Computed values

formula	symmetry	theory	remark	computed band gap [eV]
Nb12CuAl3	Pmmm	DFT (r2SCAN)	-	0.00
Co6 Nb5 Ti1	Immm	DFT (r2SCAN)	-	0.00
CsSmCdTe3	Cmcm	hybrid DFT (HSE06)	4f levels left out	2.15
Ru3 W1	I4/mmm	DFT (r2SCAN)	-	0.00
Co2 Sb2 Ti1 Zr1	Pm	DFT (r2SCAN)	-	1.17
Cd2 F8 Ga1 Na1	Cmmm	hybrid DFT (HSE06)	-	5.97
Er1 K3 Sc2 Te6	C2/m	r²SCAN+rVV10	4f levels left out	1.22
Ba3 O9 Pu2 Zn1	P-3m1	r²SCAN+U	-	1.91
Ba3Sn2Bi2	C2/m	hybrid DFT (HSE06)	-	0.00
Cl5 Ti1 Tl2	Pmmm	r²SCAN+U+rVV10	-	1.70
UAu2Sn	I4/mmm	hybrid DFT (HSE06)	-	0.00
Cr5 N6	P6_3/mcm	hybrid DFT (HSE06)	-	0.23
Ca3Ni6RuB2	R-3m	DFT (r2SCAN)	-	0.00
Bi1 Po1 Tl3	P2_1/m	hybrid DFT (HSE06)	-	0.00
EuVO2(SeO3)2	P-1	DFT (r2SCAN)	-	0.30
Ag1 Gd1 Ra1 Te3	Cmcm	hybrid DFT (HSE06)	-	1.40